DFT results

SrCaSn2Te2S2 (P2/m) by GGA-PBEsol (remark: doubtful: the cell and its end members may not have kept one structure) -> mixing energy relative to SrCaSn2Te4 and SrCaSn2S4 in the P2/m structure 113.4 meV atom⁻¹